Calculated properties

Ti₃Sc (Pmmn), (001) facet, 10.4 Å film
functional: DFT-LDA
remark: doubtful: it includes the strain energy of another functional's geometry
specific surface energy: 1.80 J/m2

ZnHgSSe (R3m), (112̄0) facet, 4.0 Å film
functional: DFT (r2SCAN)
specific surface energy: 0.18 J/m2

Al₂Pt₅Mg (I4/mmm), (100) facet, 6.0 Å film
functional: hybrid DFT (HSE06)
remark: doubtful: it includes the strain energy of another functional's geometry
specific surface energy: 1.76 J/m2

NaCd2InS4 (I-42m), (100) surface, 6.0 Å film
functional: PET-OMAD-S (machine-learned potential)
specific surface energy: 0.54 J/m2

PdTi (P4/mmm), (110) facet, 15.8 Å film
functional: hybrid DFT (HSE06)
remark: doubtful: it includes the strain energy of another functional's geometry
specific surface energy: 1.99 J/m2

YIrPtSi2 (P4/nmm), (100) surface, 6.1 Å film
functional: HSE12
remark: doubtful: it includes the strain energy of another functional's geometry
specific surface energy: 2.05 J/m2

Hf2AgZn2 (P4/mbm), (100) surface, 10.0 Å film
functional: PET-OMat-S (machine-learned potential)
specific surface energy: 1.69 J/m2

FeLaSi₃ (I4mm), (100) facet, 8.3 Å film
functional: r2SCAN+rVV10
remark: doubtful: the cells may be in different spin or electronic states, so their differences needn't come from the stated change
specific surface energy: 1.57 J/m2

ZnCdMgSe₃ (Imm2), (010) facet, 6.2 Å film
functional: hybrid DFT (HSE06)
specific surface energy: 0.41 J/m2

GdBaO₃ (R3̄c), (101̄0) facet, 3.6 Å film
functional: DFT (r2SCAN)
remark: doubtful: the cells may differ in a second way, such as a distortion that only some of them made, so their differences needn't come from the stated change
specific surface energy: 0.76 J/m2

AlCoVTi (F4̄3m), (110) facet, 8.4 Å film
functional: MACE-MPA-0+D3(BJ) (machine-learned potential)
specific surface energy: 2.84 J/m2

RuU₂C₂ (I4/mmm), (001) facet, 6.2 Å film
functional: DFT (r2SCAN)
specific surface energy: 1.91 J/m2

CdCaCs₂I₆ (P3̄m1), (101̄0) facet, 7.1 Å film
functional: hybrid DFT (HSE06)
specific surface energy: 0.05 J/m2

Y3Au2Zn (P4/mmm), (110) surface, 5.0 Å film
functional: HSEsol
remark: doubtful: it includes the strain energy of another functional's geometry
specific surface energy: 1.19 J/m2

InNa₅O₄ (Pmmn), (010) facet, 7.6 Å film
functional: DFT-LDA
remark: doubtful: it includes the strain energy of another functional's geometry
specific surface energy: 0.81 J/m2

Cu₂ScCaGe₂ (P3̄m1), (112̄0) facet, 8.4 Å film
functional: hybrid DFT (HSE06)
remark: doubtful: it includes the strain energy of another functional's geometry
specific surface energy: 1.30 J/m2